## Li2Ga2S3Se [C2], +4.5% shear strain between [001] and [010]
vdW-DF3-opt1 results
computed smallest direct gap: 2.651 eV